YScIn2N4 in Pmm2, +1.6% uniaxial strain along [100]; PBE; maximum distance from Sc to its first-shell neighbors 2.357 Å; strain averaged over the two transverse directions -0.353 %